Calculated properties

Compound; Symmetry; Case; Functional; Remark; Result
In2Al2GaSb5; C2; -; GGA-PBEsol; -; theoretical smallest valence-to-conduction band gap at the same k-point 0.443 eV
PdNiGe; P6_3/mmc; -; GGA-PBE; doubtful: it includes the strain energy of another functional's geometry; E_form -0.2 eV per atom
Ti4Pt3NiGe4; R3m; under biaxial strain of +1.5% in the (0001) plane; mBJ; doubtful; average electron effective mass 2.70 mₑ
Ba2SnTiO6; P4/mmm; with the lattice vectors of Sr2SnTiO6; GGA-PBEsol; -; theoretical smallest valence-to-conduction band gap at the same k-point 2.102 eV